DFT results

amorphous WO3 with an OH density of 4.1 nm⁻², as a model of native W oxide, bis(tert-butylimido)bis(dimethylamido)molybdenum adsorbed, supercell area 1.46 nm², p_gas = 10 Pa | transition-state theory on rev-vdW-DF2//r²SCAN+rVV10 (remark: not checked against measurements; one patch of a glass that a learned potential made) | common logarithm of the fraction of sites occupied by the intact molecule at equilibrium at 250 °C, disregarding reactions -7.6
a-SiO2 (4.1 OH/nm²), bis(acetylacetonato)dicarbonylruthenium adsorbed on a full inhibitor layer of (dimethylamino)trimethylsilane (bound by SiMe3(NMe2) + H* → SiC3H9* + C2H7N; 2.8 per nm²), less one molecule per cell,, supercell area 1.45 nm², p_gas = 10 Pa | transition-state theory on optB88-vdW//r²SCAN+rVV10 (remark: not checked against measurements; crowded by its periodic images; one patch of a glass that a learned potential made; the slab has a lower form; with estimated vibrations) | common logarithm of the fraction of sites occupied by the intact molecule at equilibrium at 250 °C, disregarding reactions -6.1
TiN (100), bare, tetrakis(dimethylamido)molybdenum adsorbed on a full inhibitor layer of acetic acid (bound by AcOH → C2H3O2* + ½ H2; 5.6 per nm²), supercell area 1.78 nm², p_gas = 10 Pa | transition-state theory on rev-vdW-DF2//r²SCAN+rVV10 (remark: not checked against measurements; its electronic state is in doubt; with estimated vibrations) | common logarithm of the fraction of sites occupied by the intact molecule at equilibrium at 250 °C, disregarding reactions -11.4
NH2/NH-terminated amorphous Si3N4 (4.3 NH2/nm², 4.3 NH/nm²), 1,3-dimethylimidazol-2-ylidene adsorbed, supercell area 1.16 nm², p_gas = 10 Pa | transition-state theory on HSE06-D3(BJ)//r²SCAN+rVV10 (remark: not checked against measurements; one patch of a glass that a learned potential made; the slab has a lower form) | common logarithm of the fraction of sites occupied by the intact molecule at equilibrium at 250 °C, disregarding reactions -3.3
a-Al2O3 (7.2 OH/nm²), tetrakis(dimethylamido)hafnium adsorbed on a full inhibitor layer of acetic acid (bound by AcOH + OH* → C2H3O2* + H2O; 5.4 per nm²), supercell area 1.11 nm², p_gas = 10 Pa | transition-state theory on optB88-vdW//r²SCAN+rVV10 (remark: not checked against measurements; one patch of a glass that a learned potential made; the reference layer relaxed to a lower form; the slab has a lower form; with estimated vibrations) | common logarithm of the fraction of sites occupied by the intact molecule at equilibrium at 250 °C, disregarding reactions -7.4
a-HfO2 (6.7 OH/nm²), CF3C2H4SH adsorbed, supercell area 1.19 nm², p_gas = 10 Pa | transition-state theory on optB88-vdW//r²SCAN+rVV10 (remark: not checked against measurements; one patch of a glass that a learned potential made) | common logarithm of the fraction of sites occupied by the intact molecule at equilibrium at 250 °C, disregarding reactions -4.1
W(110) (clean surface), tetrakis(dimethylamido)hafnium adsorbed on a full inhibitor layer of chlorotrimethylsilane (bound by SiMe3Cl → SiC3H9* + Cl*; 2.0 per nm²), supercell area 1.48 nm², p_gas = 10 Pa | transition-state theory on optB88-vdW//r²SCAN+rVV10 (remark: not checked against measurements; the inhibitors move aside, over an unknown barrier; with estimated vibrations) | common logarithm of the fraction of sites occupied by the intact molecule at equilibrium at 250 °C, disregarding reactions -5.2
bare C54-TiSi2(001), tetrakis(tert-butoxo)hafnium adsorbed, 1.57 nm² cell, gas at 10 Pa | transition-state theory on optB88-vdW//r²SCAN+rVV10 (remark: not checked against measurements; the slab has a lower form) | common logarithm of the fraction of sites occupied by the intact molecule at equilibrium at 250 °C, disregarding reactions 0.0
Ru(0001) (clean surface), butanoic acid adsorbed, supercell area 1.01 nm², p_gas = 10 Pa | transition-state theory on rev-vdW-DF2//r²SCAN+rVV10 (remark: this method missed its lab check on desorption) | common logarithm of the fraction of sites occupied by the intact molecule at equilibrium at 250 °C, disregarding reactions -3.5
Cu(111) (clean surface), bis(cyclopentadienyl)ruthenium adsorbed on a full inhibitor layer of ethanol (bound by EtOH → C2H5O* + ½ H2; 4.7 per nm²), supercell area 1.48 nm², p_gas = 10 Pa | transition-state theory on r²SCAN+rVV10 (remark: not checked against measurements; the inhibitors move aside, over an unknown barrier; with estimated vibrations) | common logarithm of the fraction of sites occupied by the intact molecule at equilibrium at 250 °C, disregarding reactions -7.9
amorphous MoO3, OH coverage 4.1 nm⁻² (native MoOx model), HfCl4 adsorbed on a full inhibitor layer of 3-hexyne (bound by hexyne + H* → C6H11*; 2.7 per nm²), less one molecule per cell,, supercell area 1.46 nm², p_gas = 10 Pa | transition-state theory on optB88-vdW//r²SCAN+rVV10 (remark: not checked against measurements; one patch of a glass that a learned potential made; with estimated vibrations) | common logarithm of the fraction of sites occupied by the intact molecule at equilibrium at 250 °C, disregarding reactions -3.0
Co(0001) (clean surface), tetrakis(dimethylamido)hafnium adsorbed on a full inhibitor layer of 3-hexyne (bound by hexyne → C6H9* + ½ H2; 3.4 per nm²), supercell area 1.47 nm², p_gas = 10 Pa | transition-state theory on optB88-vdW//r²SCAN+rVV10 (remark: not checked against measurements; with estimated vibrations) | common logarithm of the fraction of sites occupied by the intact molecule at equilibrium at 250 °C, disregarding reactions -6.8
Mo(110) (clean surface), MoO2Cl2 adsorbed on a full inhibitor layer of butylphosphonic acid (bound by BuPO3H2 → PC4H10O3* + ½ H2; 5.9 per nm²), supercell area 1.54 nm², p_gas = 10 Pa | transition-state theory on r²SCAN+rVV10 (remark: not checked against measurements; the adsorbed precursor is ionized, so this holds only at about one per cell; with estimated vibrations) | common logarithm of the fraction of sites occupied by the intact molecule at equilibrium at 400 °C, disregarding reactions -7.7
Si(100)-(2×1), with one NH2 and one H on each dimer, and every NH2 on the same side of the row, butanethiol adsorbed, 1.18 nm² cell, gas at 10 Pa | transition-state theory on HSE06-D3(BJ)//r²SCAN+rVV10 (remark: not checked against measurements) | common logarithm of the fraction of sites occupied by the intact molecule at equilibrium at 250 °C, disregarding reactions -7.3
Cu2O(100) with 5.6 bridging OH/nm² (model of native copper oxide), HfCl4 adsorbed on a full inhibitor layer of (dimethylamino)trimethylsilane (bound by SiMe3(NMe2) + H* → SiC3H9* + C2H7N; 2.8 per nm²), supercell area 1.43 nm², p_gas = 10 Pa | transition-state theory on HSE06-D3(BJ)//r²SCAN+rVV10 (remark: not checked against measurements; with estimated vibrations) | common logarithm of the fraction of sites occupied by the intact molecule at equilibrium at 250 °C, disregarding reactions -8.8
a-Ta2O5 (4.7 OH/nm²), HfCl4 adsorbed on a full inhibitor layer of butylphosphonic acid (bound by BuPO3H2 + OH* → PC4H10O3* + H2O; 4.7 per nm²), less one molecule per cell,, supercell area 1.27 nm², p_gas = 10 Pa | transition-state theory on HSE06-D3(BJ)//r²SCAN+rVV10 (remark: not checked against measurements; one patch of a glass that a learned potential made; the reference layer relaxed to a lower form; the slab has a lower form; with estimated vibrations) | common logarithm of the fraction of sites occupied by the intact molecule at equilibrium at 250 °C, disregarding reactions 0.0